TaBiSn2O6 (space group R-3) by r2SCAN+rVV10 (remark: doubtful: it includes the strain energy of another functional's geometry) -> ΔHf -1.93 eV/atom
Ni9Pt2Fe (space group Cmmm) by DFT-PBEsol (remark: doubtful: it includes the strain energy of another functional's geometry) -> ΔHf -0.05 eV/atom